α-cristobalite SiO2(101) surface with 4.9 single silanol groups per nm², band of the bend of OH bonded to Si (mixed with the Si-O stretch of OH bonded to Si; the lower in wavenumber of 2 such; one mode per cell) at the reacting site before the step O-HfCl3* + NH3 → O-HfCl2(NH2)* + HCl (earlier: HfCl4 binds at O-H and loses Cl as HCl), cell area 1.6 nm²; rev-vdW-DF2 (remark: such values missed their lab check in r2SCAN+rVV10); harmonic wavenumber 858 cm-1